Simulation summary

A C atom (in C5H7O2; bonded to H and 2 C, and to C of the surface) of reacted acetylacetone (enol) (split into C5H7O2 (on C and Si) and H (on C)) on bare 4H-SiC(11-20) (coverage 0.93 per nm²) was studied in r2SCAN on r2SCAN+rVV10 geometries (remark: other products may be lower), where its Bader atomic charge q(C) in the electronic ground state equals -0.05 e, its Bader charge of C with the core hole (hole charge included) equals -1.03 e and its ΔN_Bader of the adsorbate (core-hole state minus ground state, overestimates charge transfer) equals 0.64. A Ga atom (neighbours O at 1.90, 1.95, 1.97, 2.00, 2.14 and 2.22 Å; nearest metal Ga at 2.89 Å; 2.63 Å from the defect) at interstitial H (charge +1; as a hydroxyl; nearest metals In at 2.6 Å, Ga at 2.6 Å, In at 2.7 Å, In at 2.8 Å and In at 3.5 Å) in a-InGaO (In:Ga = 2:1) was studied in LAK ΔSCF on r2SCAN geometries (remark: not checked against measurements; a learned potential made the glass; without the cell's charged background, about 0.2 eV higher per unit of positive charge), where its XPS chemical shift ΔE_b of the Ga 2p level relative to its mean in the defect-free film equals 0.21 eV. Within r2SCAN+rVV10, polar orthorhombic Hf0.5Zr0.5O2 (Pca2₁) with N on 3.12% of anion sites, charge-compensated by vacancies on 1.56% of O sites (clamped to the polar phase's (111) plane at -2% biaxial strain, in its own lowest orientation, one quasi-random Hf16Zr16O61N2 cell) (remark: not checked against measurements) is found to have a film energy relative to the polar orthorhombic phase (Pca2_1) film of -0.1 meV per formula unit. Within LAK on r2SCAN geometries, an H atom (neighbours In at 1.84 Å (which has 4 O), In at 1.96 Å (5 O); nearest O at 2.62 and 2.68 Å) at an O vacancy holding two H (charge 0; as one H on metal and a hydroxyl; the missing O was bonded to 3 In; nearest metals In at 2.0 Å, In at 2.2 Å, In at 2.3 Å, Zn at 3.0 Å and In at 3.2 Å) in glassy InGaZnO4 (remark: such values missed their lab check, which had only other elements; a learned potential made the glass; includes a lasting rearrangement of the glass) is found to have a ²H QCC (C_Q) of 0.063 MHz and an asymmetry parameter of the nuclear quadrupole interaction of 0.17. The reaction Ge-H* + ZnEt2 → Ge-Et* + ZnHEt (ligand's swap with surface hydrogen) on Ge(100)-(2×1), with one H on each dimer atom (1.28 nm² cell) was studied in r2SCAN+rVV10 (remark: not checked against measurements), where its energy of adsorption before reaction, with negative values for bound states equals -0.58 eV, its reaction energy ΔE, separated reactants → separated products equals -0.21 eV, its overall reaction energy at the best site found, separated reactants to separated products equals -0.27 eV, its reaction energy excluding product desorption (separated reactants to adsorbed products) equals -0.71 eV and its product desorption energy equals 0.50 eV. A Zn atom (bonded to 4 O at 1.91 to 2.04 Å) in a-GaZnO (Ga:Zn = 1:1) (defect-free, quenched sample 6) was studied in r²SCAN (remark: such values missed their lab check; a learned potential made the glass), where its ⁶⁷Zn quadrupolar coupling constant C_Q equals -17.0 MHz and its asymmetry parameter of the nuclear quadrupole interaction equals 0.62. Within ωB97M-V/SMD//B3LYP-D4 with no outer waters, [Ba(C2H4O7P2)(H2O)4]²⁻(aq) (distorted capped trigonal prismatic, singlet, ligand bound by 3 phosphoryl O, protonated at alcohol O; ligand, in any protonation state: 1-hydroxyethane-1,1-diphosphonate) is found to have an intrinsic atomic orbital partial charge on barium of 1.83 e, an IAO-based charge of coordinated 1-hydroxyethane-1,1-diphosphonate of -3.75 e, an average H2O ligand charge (IAO) of -0.02 e and a most positive IAO partial charge among the hydrogen atoms of 0.425 e. a free-standing Hf0.5Zr0.5O2 slab (parent phase: polar orthorhombic Pca21, orientation: (101), cation layers: 8) (polar axis c, Hf and Zr in alternate planes, with 3 H2O taken up on each face per 37 Å² cell) was studied in r2SCAN+rVV10 (remark: not checked against measurements; includes the effect of the field from its faces' net charge; it may have no barrier to the lower form; only metastable), where its surface excess energy per unit area relative to the parent crystal and gaseous H2O at 0 K, averaged over both sides equals 0.061 J/m2, its energy above the monoclinic bulk (space group P21/c), with H2O referenced to the free molecule at 0 K equals 56.1 meV per cation and its ΔE above the lowest-energy configuration found for the same film equals 88 meV per cation. Within ωB97M-V//r2SCAN+rVV10, NH2 adsorbed on α-cristobalite SiO2(101) with 4.9 Si-H per nm² (coverage 0.61 per nm², intact) (remark: not checked against measurements; at best metastable, as a reacted form is lower in r2SCAN+rVV10) is found to have an adsorption energy (negative if bound) of -0.13 eV. An O atom (neighbours Ga at 1.90 Å (which has 5 O), Ga at 1.90 Å (4 O), In at 2.09 Å (4 O); 4.33 Å from the defect) at an O vacancy holding one H (charge 0; as H on metal; the missing O was bonded to 1 In and 3 Zn; nearest metals Zn at 2.0 Å, Zn at 2.0 Å, In at 2.2 Å, Zn at 2.8 Å and In at 3.0 Å) in amorphous In-Ga-Zn oxide (In:Ga:Zn = 3:1:1) was studied in HSE06 on r2SCAN geometries (remark: not checked against measurements; a learned potential made the glass; it may ionize in a larger cell; this form is never the stable one in HSE06), where its oxygen-17 isotropic hyperfine coupling (HFC) equals -75.7 MHz, its smallest-magnitude ¹⁷O A-tensor principal component equals -67.7 MHz, its ¹⁷O hyperfine principal value (intermediate in magnitude) equals -68.3 MHz and its principal ¹⁷O hyperfine coupling constant of largest magnitude equals -91.2 MHz. Within r2SCAN ΔSCF, an O atom (bonded to 3 Hf at 2.09 to 2.16 Å and 1 Ti at 2.32 Å; bonded to the added Ti; 4.3 Å into the monoclinic HfO2(010) from the electrode's outer plane) at Ti on Hf's site (3.2 Å into the monoclinic HfO2(010) from the electrode's outer plane) in a stack of (010)-oriented monoclinic HfO2 between (110)-oriented molybdenum electrodes with an additional 5.6 oxygen atoms per square nanometre (remark: atoms' shifts narrowly missed their lab check; one small model of the interface; the shift's zero is unsure by a few tenths of an eV) is found to have an O 1s binding energy shift referenced to the average in defect-free monoclinic HfO2(010) at 3–5.5 Å from the metal of -0.21 eV. the Cl adatom on O-precovered, Si-terminated Mo3Si(110) (11.8 O/nm²) (1.35 nm² cell) was studied in optB88-vdW//rev-vdW-DF2 (remark: the same calculation in rev-vdW-DF2 missed its lab check on clean surfaces; the surface itself rearranges; the layer has a lower arrangement that the search missed), where its adsorption energy E_ads (negative = bound) equals -3.56 eV. A fluorine-for-oxygen substitution paired with a hafnium-for-lanthanum substitution (FO–HfLa) in hexagonal lanthanum sesquioxide (in its lowest form at each charge) was studied in DD-r2SCAN (remark: the supercell may bias an open shell's anisotropy; not checked against measurements), where its lowest eigenvalue of the elastic dipole tensor in charge state -1, with the Fermi level at the VBM (positive for lattice expansion) equals -2.7 eV, its middle principal elastic dipole moment at charge -1, Fermi level at VBM (sign convention: positive expands the crystal) equals 1.9 eV and its largest principal value of the elastic dipole tensor in charge state -1 with the Fermi level at the VBM (positive for lattice expansion) equals 6.8 eV. the first intermediate in the aqueous cleavage of the Ge-Si bond of GeH2F-SiH3 (a cluster model of SiGe) by HF2⁻ (3 further explicit waters, etchant at 1 mol/L, associative path; at this point: adduct) was studied in B3LYP-D4/C-PCM, where its Ge–Si_LG distance (LG: leaving group) equals 2.383 Å. the homogeneous gas-phase protolytic reaction between SiHCl2F and HF producing SiCl2F2 and H2 was studied in transition-state theory with Eckart tunneling on r2SCAN-D4//ωB97X-D3(BJ) (remark: the same calculation in ωB97M-V missed its lab check on rates), where its log10 of the high-pressure-limit rate constant (cm³ molecule⁻¹ s⁻¹) at 100 °C equals -29.1, its log10 of the high-pressure-limit rate constant (cm³ molecule⁻¹ s⁻¹) at 200 °C equals -25.8, its log10 of the high-pressure-limit rate constant (cm³ molecule⁻¹ s⁻¹) at 300 °C equals -23.6 and its log10 of the high-pressure-limit rate constant (cm³ molecule⁻¹ s⁻¹) at 400 °C equals -22.1. An ordered monolayer of the carboxylic acid C12H24O2 (R-COOH → RCOO* + ½ H2, R = undecyl) on pristine W(110) was studied in BEEF-vdW on rev-vdW-DF2 geometries (remark: not checked against measurements; a small difference, which magnifies errors; at one density or more, a carboxylate has bent over, and binds through its carbon too), where its incremental reaction energy per added molecule (3.54 → 4.04 nm⁻², negative if exothermic) equals -2.2 eV and its incremental reaction energy per added molecule (4.04 → 4.72 nm⁻², negative if exothermic) equals -1.9 eV. Within DD-PBE0 on HSE06 geometries, Fe on Si's site in zinc-blende SiGe [F-43m] (an ordered alloy, charge -2, spin 2, about Td symmetry) is found to have a net spin magnetization summed over all Fe sites of 3.64 electrons, a net spin magnetization summed over all Ge sites of 0.51 electrons and a net spin magnetization summed over all Si sites of -0.15 electrons. Within DD-r2SCAN, a silicon-for-aluminum substitution paired with a silicon-for-aluminum substitution (SiAl–SiAl) in theta-aluminum(III) oxide [C2/m] (in its lowest form at each charge) (remark: not checked against measurements) is found to have a relaxation volume in charge state 0 of -1.9 Å³, a slope of the defect formation energy versus biaxial strain in the (001) plane (tensile positive) for charge state 0 of 90 meV/% and a formation energy change per unit tensile strain under [100] uniaxial stress, defect charge 0 of -81 meV/%. An H on metal at an O vacancy holding one H (charge -1; with two electrons trapped on metals) in a-InGaO (In:Ga = 1:5) was studied in LAK on r2SCAN geometries (remark: such values missed their lab check, which had only other elements; a learned potential made the glass; some sites may ionize in a larger cell; some sites aren't minima in HSE06; some sites include a lasting rearrangement of the glass; most sites are probably less stable than at charge +1), where its size of the quadrupole coupling C_Q of ²H, mean over the 8 sites where it's bonded to 1 In and 1 Ga equals 0.075 MHz. Within HSE06 ΔSCF on r2SCAN geometries, an O atom (neighbours Ga at 1.89 Å (which has 4 O), Zn at 2.01 Å (4 O), Zn at 2.02 Å (4 O), Zn at 2.20 Å (4 O); 2.74 Å from the defect) at an O vacancy holding two H (charge 0; as two H on metals; the missing O was bonded to 1 In, 1 Ga and 2 Zn; nearest metals In at 2.1 Å, Zn at 2.1 Å, Zn at 2.1 Å, Ga at 2.5 Å and Zn at 3.4 Å) in amorphous indium gallium zinc oxide with an atomic ratio of In:Ga:Zn = 1:1:2 (remark: not checked against measurements; a learned potential made the glass) is found to have a XPS chemical shift ΔE_b of the O 1s level relative to its mean in the defect-free film of 0.16 eV. Within B3LYP-D4/C-PCM, the first intermediate of the wet-etch step in which aqueous HF2⁻ breaks the Si-Si bond of Si(SiH3)(OH)2-SiH3 (cluster model of silicon) (4 further explicit waters, etchant at 1 mol/L, associative path; at this point: adduct) is found to have a length of the Si–Si bond to the leaving group of 2.357 Å, a d(Si–F) of the new bond of 1.756 Å and an entering group–reaction centre–leaving group bond angle of 90 °. Within HSE, an added N atom (bonded to 1 Si at 1.71 Å and 1 In at 2.10 Å with an angle of 122°; 1.8 Å into the amorphous SiO2 from the interface) at an O vacancy with added N (charge 0; spin moment 1 μB; 1.8 Å into the amorphous SiO2 from the interface) in a stack of a-SiO2/a-InGaZnO4 stack (model 2) (remark: one small model of the interface) is found to have a q_N (IAO, ground state) of -0.78 e. Within optB86b-vdW on r2SCAN geometries, vacancy-assisted palladium migration in hafnium(III) nitride [Fm-3m] (on Hf's site, paired with a vacancy of Hf, rich limits set by the pure elements or spontaneous vacancies, ignoring other compounds) (remark: the same calculation in r2SCAN missed its lab check; diffusion in real samples may be far faster) is found to have a diffusion activation energy at the equilibrium vacancy concentration under Hf-rich conditions of 4.64 eV and a diffusion activation energy at the equilibrium vacancy concentration under N-rich conditions of 2.99 eV. A substitutional gallium impurity paired with a substitutional platinum impurity (GaSi–PtSi) in elemental silicon (charge 0, spin 1/2, about Cs symmetry, nucleus: Si with 4 Si at 2.35 to 2.36 Å, 5.88 Å from the atom with the most spin, mean of 2 alike) was studied in HSE (remark: the isotropic part lacks core polarization), where its ²⁹Si a_iso equals -20.7 MHz and its silicon-29 dipolar hyperfine coupling constant (A∥ − A_iso)/2 equals -3.91 MHz.